First-principles data

MACE-MPA-0 (machine-learned potential) run on Pb2HgS3 [I4/mmm] finished: shear modulus (VRH average) = 15.47 GPa, Hill Young's modulus EH = 37.82 GPa, elastic tensor component C11 = 48.22 GPa, elastic tensor component C12 = 18.88 GPa, elastic tensor component C13 = 3.99 GPa, elastic tensor component C33 = 54.63 GPa
PET-OMAD-S (machine-learned potential) run on monoclinic Mg4Pb3SnSr4 [Pm, #6] finished: shear modulus (VRH average) = 24.43 GPa, Hill Young's modulus EH = 59.04 GPa, Poisson's ratio (Hill) = 0.208, vL (polycrystal) = 3.451 km/s, polycrystalline transverse sound velocity = 2.095 km/s, Debye characteristic temperature from elastic data = 222.9 K